Calculated properties

With LAK on r2SCAN geometries, we obtain for an O atom (bonded to 1 In, 1 Ga and 1 Zn at 1.82 to 2.10 Å) in amorphous In-Ga-Zn oxide (In:Ga:Zn = 5:1:6) (defect-free, quenched sample 7) (remark: such values missed their lab check; a learned potential made the glass) a quadrupole coupling C_Q of ¹⁷O of 3.80 MHz.
With HSE06 on r2SCAN geometries, we obtain for an O atom (bonded to 2 In and 1 Ga; 2.74 Å from the defect) at an O vacancy holding one H (charge -1; as H on metal; the missing O was bonded to 1 In, 1 Ga and 2 Zn; nearest metals Ga at 1.8 Å, Zn at 1.8 Å, In at 2.4 Å, Zn at 2.4 Å and Ga at 2.6 Å) in amorphous In-Ga-Zn-O (In:Ga:Zn = 3:2:1) (remark: such values missed their lab check; a learned potential made the glass; it may ionize in a larger cell; metals trap two of the electrons, and in HSE06 such forms are almost never as stable as charge +1) a quadrupole coupling C_Q of ¹⁷O of 4.57 MHz.
Calculations on an O atom (bonded to 2 In and 1 Zn; 2.96 Å from the defect) at interstitial H (charge +1; as a hydroxyl; nearest metals In at 2.5 Å, In at 2.6 Å, In at 2.7 Å, In at 2.8 Å and Zn at 2.9 Å) in amorphous indium zinc oxide with an atomic In:Zn ratio of 5:1 with DFT (r2SCAN) (remark: such values missed their lab check; a learned potential made the glass) yield a quadrupole coupling C_Q of ¹⁷O of -3.82 MHz and a field-gradient asymmetry η of 0.62.
With LAK on r2SCAN geometries, we obtain for an O atom (bonded to 3 Ga; 2.90 Å from the defect) at an O vacancy holding one H (charge +1; as H on metal; the missing O was bonded to 2 Ga and 1 Zn; nearest metals Ga at 1.8 Å, Ga at 2.2 Å, Zn at 2.4 Å, Ga at 2.9 Å and Ga at 3.1 Å) in amorphous gallium zinc oxide with an atomic Ga:Zn ratio of 5:1 (remark: such values missed their lab check; a learned potential made the glass) a quadrupole coupling C_Q of ¹⁷O of 5.74 MHz.